Simulation summary

- diamond (C), oxygen substitutional, defects of charge +2, ignoring scattering from mobile carriers: r2SCAN + T-matrix and Boltzmann transport (remark: this method missed its lab check on dopants that give free carriers) defect concentration giving Δκ_L/κ_L,0 = −10% at 300 K 2.4e+18 cm^-3, defect concentration giving Δκ_L/κ_L,0 = −50% at 300 K 3.6e+19 cm^-3